Calculated properties

crystal, system, theory, remark, ground-state QTAIM charge of C [e], "Bader charge on core-ionised C, counting the hole's positive charge [e]", increase in the adsorbate's Bader electron population with the core hole (an overestimate of the charge transfer), spread of the C 1s initial-state shifts across like atoms (highest minus lowest) [eV]
"SiO2(101) (α-cristobalite, single SiOH: 4.9 nm⁻²)", "C atom (bonded to H, 2 C and Sc; C-C 1.41 Å, C-Sc 2.49 Å; one of 10 alike) of intact adsorbed ScCp3, coverage 0.61 per nm²", r2SCAN on r2SCAN+rVV10 geometries, "partly dissociated, with a bond stretched by over 18%", -0.20, -1.30, 0.06, 0.24